Computed values

reaction chd* → cyclo[CH2CHCHCHCHCH]* + H* on Ir(111) precovered with 1.9 (EtCp) per nm², 1.61 nm² cell, chd: 1,3-cyclohexadiene; harmonic transition-state theory on r2SCAN+rVV10//rev-vdW-DF2 (remark: the same calculation in rev-vdW-DF2 missed its lab check on clean surfaces' barriers; may be too fast, as any rise to the separated fragments isn't counted); log10 of the forward rate constant in s⁻¹ (200 °C): 9.1; log10 of the forward rate constant in s⁻¹ (300 °C): 9.8; log10 of the forward rate constant in s⁻¹ (400 °C): 10.3
elementary step CH₃CH₂OH* → CH₃CH₂O* + H* on Mo(110) precovered with 2.3 cyclopentadienyl groups per nm², 1.75 nm² cell; harmonic transition-state theory on optB88-vdW//rev-vdW-DF2 (remark: the same calculation in rev-vdW-DF2 missed its lab check on clean surfaces' barriers); log10 of the forward rate constant in s⁻¹ (200 °C): 10.8; log10 of the forward rate constant in s⁻¹ (300 °C): 11.2; log10 of the forward rate constant in s⁻¹ (400 °C): 11.5; log10 of the backward rate constant in s⁻¹ (300 °C, per site at unit coverages): -3.2
the reaction SiClI2* → SiI2* + Cl* on Ni/Si-terminated NiSi(010) (axes b < a < c); harmonic transition-state theory on optB88-vdW//rev-vdW-DF2 (remark: the same calculation in rev-vdW-DF2 missed its lab check on barriers); log10 of the forward rate constant in s⁻¹ (200 °C): 8.7; log10 of the forward rate constant in s⁻¹ (300 °C): 9.4; log10 of the forward rate constant in s⁻¹ (400 °C): 9.9; log10 of the backward rate constant in s⁻¹ (300 °C, per site at unit coverages): 2.7
Si₃H₈(ads) → SiH₃SiH₂SiH₂(ads) + H(ads) on Mo₃Si(110) (Si termination, F precoverage 14.8 nm⁻²), 1.35 nm² cell; harmonic transition-state theory on rev-vdW-DF2 (remark: this method missed its lab check on clean surfaces' barriers; the surface itself rearranges; the layer rearranges into a lower form than its reference; it may split as it lands; the layer has a lower arrangement that the search missed; counts from the reactant's rearranged layer; the top may be too high, as its layer is in a higher form than the reactant's; may include a further rebuilding of the surface); log10 of the forward rate constant in s⁻¹ (200 °C): 5.8; log10 of the forward rate constant in s⁻¹ (300 °C): 6.7; log10 of the forward rate constant in s⁻¹ (400 °C): 7.3